Crystal; Space group; System; Functional; Remark; Result
VK₃O₄; No. 121; -; r²SCAN; -; "wavenumber of the lowest-lying optical phonon at the Brillouin zone centre (negative if imaginary) 57.40 cm-1; ε_∞ (isotropic average) 2.480; polarization-averaged long-wavelength refractive index 1.575; signed birefringence (n_ε − n_ω) 0.000"
AsGa₃N₄; No. 160; -; HSE06; without LO-TO splitting; maximum zone-center phonon frequency (no LO-TO splitting) 639 cm-1
TiNbSiGe₃; No. 5; -; PBEsol; without LO-TO splitting; maximum zone-center phonon frequency (no LO-TO splitting) 352 cm-1
Heusler AlPd₂Zr; No. 225; +3% isotropic strain within the (001) plane; WC; without LO-TO splitting; maximum zone-center phonon frequency (no LO-TO splitting) 268 cm-1
AlZnAsS; No. 160; -; HSE06; -; calculated energy gap 2.28 eV
Mg3HgTe4; P-43m; +3% uniaxial strain along [001]; MGGAC; -; calculated energy gap 2.25 eV
Cs₂GeClBr₅; No. 107; -; SCAN; -; calculated minimum direct band gap 1.435 eV
Ag₂P₂O₇; No. 12; -; HISS; -; cell volume per atom 12.7 A^3/atom